* Ba3MnRu2O9 [P-3m1]: r²SCAN+U c_v at 298 K 0.379 J/g·K
* SrS₂C₂N₂ [C2/c]: r2SCAN c_v at 298 K 0.639 J/g·K
* WLiNa₃O₅ [P1̄]: r2SCAN c_v at 298 K 0.575 J/g·K
* hexagonal InTbO₃ [P6₃cm]: r2SCAN c_v at 298 K 0.313 J/g·K
* HgIn4P4S [R3m]: r²SCAN+rVV10 c_v at 298 K 0.278 J/g·K
* Ba₇GeB₆O₁₈ [R3̄]: r2SCAN c_v at 298 K 0.398 J/g·K
* LiBF4 [P3121]: r2SCAN c_v at 298 K 1.08 J/g·K
* C₄H₈CuF₂N₂O₂ [P2₁/c]: r²SCAN+rVV10 c_v at 298 K 0.964 J/g·K
* Y₄C₃ [I4̄3d]: r2SCAN c_v at 298 K 0.380 J/g·K
* half-Heusler LiMgBi [F-43m]: r²SCAN+rVV10 c_v at 298 K 0.289 J/g·K
* AlLi₃SiO₅ [Pna2₁]: r2SCAN c_v at 298 K 1.04 J/g·K
* Na₃NiCO₇P [P2₁/m]: r²SCAN+U c_v at 298 K 0.797 J/g·K
* ScCsGeS₃ [P2₁/m]: r²SCAN+rVV10 c_v at 298 K 0.399 J/g·K
* PdLi₂P₂O₇ [Imma]: r2SCAN c_v at 298 K 0.657 J/g·K
* Mg(BF4)2 [C2/m]: r²SCAN+rVV10 c_v at 298 K 0.937 J/g·K
* Rb₅(HF₂)F₄·2H₂O [Pccn]: r2SCAN c_v at 298 K 0.553 J/g·K
* TiYSi₂O₇ [C2]: r²SCAN+U c_v at 298 K 0.602 J/g·K
* RhAuO₂ [P6₃/mmc]: r2SCAN c_v at 298 K 0.228 J/g·K
* beta-Al₂SrO₄ [P6₃]: r2SCAN c_v at 298 K 0.592 J/g·K
* CrK₂H₂F₈ [P2₁/c]: r²SCAN+U c_v at 298 K 0.857 J/g·K
* VNiMg₃₀O₃₂ [P4/mmm]: r²SCAN+U c_v at 298 K 0.871 J/g·K
* H₃O₂ [C2/c]: r²SCAN+rVV10 c_v at 298 K 1.52 J/g·K
* MnO₂H [Pnma]: r²SCAN+U c_v at 298 K 0.676 J/g·K
* BaNi₃V₂O₁₀H₂ [R3̄m]: r²SCAN+U c_v at 298 K 0.535 J/g·K
* Lu3AlO6 [R-3]: r2SCAN c_v at 298 K 0.296 J/g·K
* GaPSe₄ [I4̄]: r²SCAN+rVV10 c_v at 298 K 0.329 J/g·K
* GaCd₂CuSe₄ [I4̄2m]: r²SCAN+rVV10 c_v at 298 K 0.283 J/g·K
* Lu(CH₃ON)₂(HCO₂)₃ [C2]: r2SCAN c_v at 298 K 0.749 J/g·K
* Sc₂SrBa₂O₆ [I4/mmm]: r2SCAN c_v at 298 K 0.421 J/g·K
* MgBa₂O₃ [C2/c]: r2SCAN c_v at 298 K 0.369 J/g·K
* LiPN2 [I-42d]: r2SCAN c_v at 298 K 0.862 J/g·K
* AgLaCaTe₃ [P2₁/m]: r²SCAN+rVV10 c_v at 298 K 0.218 J/g·K